{"formula": "KMgCoCl5", "sg": "C2/c", "xc": "r2SCAN+U+rVV10", "VB1–VB2 splitting in the spin channel of the VBM [eV]": 0.00}